Simulation summary

| Formula | Symmetry | Case | Theory | Ionization potential [eV] |
|---|---|---|---|---|
| ZnNi(BO3)2(10-14) surface | R-3 | spin polarisation off | r²SCAN | 7.66 |